First-principles data

- Ru in Fm-3m, in shear on (001) along [100], other stresses relaxed: r2SCAN energy increase ΔE relative to the unsheared crystal at 1.4% shear strain 2.1 meV atom⁻¹, energy increase ΔE relative to the unsheared crystal at 3.5% shear strain 13.3 meV atom⁻¹